* F-43m BP(100) on Fm-3m AgCl(100), fit 2: r²SCAN+rVV10 with HSE06 band edges valence band offset of the film with respect to the substrate 1.12 eV, conduction band offset of the film with respect to the substrate 0.715 eV
* Ta₂N(112̄1̄) on WC(101̄0): r²SCAN+rVV10 interfacial work of separation 5.69 J m⁻², shortest interatomic distance across the interface 2.04 Å, contact potential difference -1.18 eV
* F-43m ZnTe(110) on F-43m TiPtGe(110), fit 2: r²SCAN+rVV10 interfacial work of separation 1.56 J m⁻², shortest interatomic distance across the interface 2.46 Å, interfacial dipole shift 0.0327 eV
* MgSiN₂(100) deposited on SnO₂(110), lattice match 2: r²SCAN+rVV10 with HSE06 band edges valence band offset of the film with respect to the substrate 2.26 eV, conduction band offset of the film with respect to the substrate 4.99 eV
* CaMg₂As₂(0001) deposited on Si(111): r²SCAN+rVV10 with HSE06 band edges valence band offset of the film with respect to the substrate -0.203 eV, conduction band offset of the film with respect to the substrate 0.523 eV
* 2D heterostructure HfNBr/CdPSe₃: HSE06 with r²SCAN's spin-orbit shift computed E_g(bottom layer) 2.37 eV, computed E_g(top layer) 2.97 eV
* I4/mmm Bi2O2Se(101) on P-3m1 SrMg2As2(0001), fit 2: r²SCAN+rVV10 with HSE06 band edges valence band offset of the film with respect to the substrate -0.771 eV, conduction band offset of the film with respect to the substrate -1.68 eV
* I-4 ZnGa2Se4(100) on Fm-3m LaN(100): r²SCAN+rVV10 interfacial work of separation 0.459 J m⁻², shortest interatomic distance across the interface 3.19 Å, interfacial dipole shift 2.30 eV
* Nb₂O₅(100) on Ca₃V₂O₈(100): r²SCAN+rVV10 interfacial work of separation 1.06 J m⁻², shortest interatomic distance across the interface 1.99 Å, interfacial dipole shift 0.809 eV
* Bi₂Se₃(0001) on InS(010), lattice match 2: r²SCAN+rVV10 interfacial work of separation 0.242 J m⁻², shortest interatomic distance across the interface 3.38 Å, interfacial dipole shift -0.160 eV
* InAlAs₂(110) covered by Ru₂Si: r²SCAN with HSE06 band edges (remark: this method failed a lab check: a barrier's change between two contacts on one III–V crystal; this method failed a lab check: a barrier's change between two nitrides or other such compounds on Si or Ge) Schottky barrier Φ_n 0.312 eV, Schottky barrier Φ_p 1.05 eV
* MgGeAs₂(001) on monoclinic Ga₂O₃(100): r²SCAN+rVV10 interfacial work of separation 0.830 J m⁻², shortest interatomic distance across the interface 2.03 Å, interfacial dipole shift -0.323 eV
* In(101) on CoSi₂(111): r²SCAN+rVV10 interfacial work of separation 1.76 J m⁻², shortest interatomic distance across the interface 2.60 Å, contact potential difference -1.25 eV
* Pnma GeS(001) on C2/c BiVO4(010): r²SCAN+rVV10 interfacial work of separation 0.356 J m⁻², shortest interatomic distance across the interface 2.00 Å, interfacial dipole shift -0.418 eV
* film of V₃Sb(100) on BeSiN₂(010): r²SCAN+rVV10 with HSE06 band edges (remark: this method failed a lab check: a barrier's change between two metals on one substrate) Schottky barrier Φ_n 3.35 eV, Schottky barrier Φ_p 3.15 eV
* P21/c MoO2(10-1) on P4/mmm TiAl(101): r²SCAN+rVV10 interfacial work of separation 3.58 J m⁻², shortest interatomic distance across the interface 1.90 Å, contact potential difference 0.389 eV